DFT results

At the HSE level, ZrTaN2 in P-62m (remark: doubtful: it includes the strain energy of another functional's geometry) shows a ΔH_f of -1.27 eV per atom.